First-principles data

r²SCAN run on interstitial F at the coincidence interface of tetragonal MoSi2(110) with β-Si3N4(0001), 1 solute per 0.53 nm², 3:1 surface unit cell match, twist angle 29.9°, Si3N4 strain 3.1% and 2.8% (remark: not checked against measurements; an idealized interface, with no sites tried inside the Si3N4; the fracture surfaces are metastable) finished: free-surface segregation energy from an interstitial site in bulk MoSi2 (negative if bound), solute on the MoSi2 fracture surface = -6.29 eV